{"formula": "ScWAs2", "sg": "P-6m2", "case": "at 7.5 GPa", "xc": "DFT (PBEsol)", "density of states within about 0.2 eV of the Fermi level [states/eV per atom]": 0.661}
{"formula": "Sn4Cu3Au", "sg": "No. 12", "case": "(001) in-plane biaxial strain of +1.6%, no out-of-plane cell relaxation", "xc": "DFT (PBEsol)", "density of states within about 0.2 eV of the Fermi level [states/eV per atom]": 0.330, "energy relative to the unstrained cell [meV/atom]": 6.239, "mean in-plane stress, positive in tension [GPa]": 3.064}
{"formula": "AcH2", "sg": "Fm-3m", "case": "-0.75% uniaxial strain along [111]", "xc": "r2SCAN meta-GGA", "density of states within about 0.2 eV of the Fermi level [states/eV per atom]": 0.287, "mean Fermi velocity [10⁵ m/s]": 5.978, "energy relative to the unstrained cell [meV/atom]": 0.348, "uniaxial stress, positive in tension [GPa]": -0.856}
{"formula": "VNb4C2N3", "sg": "No. 187", "xc": "DFT (PBEsol)", "density of states within about 0.2 eV of the Fermi level [states/eV per atom]": 0.489}
{"formula": "NaInSe", "sg": "No. 123", "xc": "DFT (PBE)", "remark": "doubtful", "density of states within about 0.2 eV of the Fermi level [states/eV per atom]": 0.338}
{"formula": "SnGe9", "sg": "R3m", "case": "-2.4% uniaxial strain along [1-100]", "xc": "GFN1-xTB (tight binding)", "remark": "doubtful: the k-mesh, or the interpolation on it, may be too coarse", "density of states within about 0.2 eV of the Fermi level [states/eV per atom]": 0.064}
{"formula": "ordered HgTe0.5S0.5", "sg": "No. 46", "xc": "DFT (PBEsol)", "density of states within about 0.2 eV of the Fermi level [states/eV per atom]": 0.390}
{"formula": "CaCu5-type LaNi5", "sg": "P6/mmm", "xc": "DFT (PBE)", "density of states within about 0.2 eV of the Fermi level [states/eV per atom]": 0.964, "spin polarisation near the Fermi level [%]": -29.28, "largest spin moment on one atom [μB]": 0.326}
{"formula": "PbSiGe2", "sg": "No. 156", "xc": "DFT-LDA", "density of states within about 0.2 eV of the Fermi level [states/eV per atom]": 0.129}
{"formula": "AuO2F6", "sg": "P-1", "case": "at 3 GPa", "xc": "r2SCAN+rVV10", "remark": "doubtful: the average over energy may be far from the value at the Fermi level itself, and can even change the other way", "density of states within about 0.2 eV of the Fermi level [states/eV per atom]": 0.721}
{"formula": "PtNi4Ge", "sg": "No. 187", "xc": "DFT (PBEsol)", "density of states within about 0.2 eV of the Fermi level [states/eV per atom]": 1.322}
{"formula": "InGa4P2Bi3", "sg": "No. 160", "xc": "DFT (PBE)", "density of states within about 0.2 eV of the Fermi level [states/eV per atom]": 0.109}